DFT results

Task: estimate the r2SCAN meta-GGA result for orthorhombic potassium copper phosphide (K2CuP) (Cmcm).
Answer: volume 26.0 Å³/atom

Task: estimate the r2SCAN meta-GGA result for hexagonal intermetallic Ca3Gd2Bi3 (P6_3/mcm).
Answer: volume 31.7 Å³/atom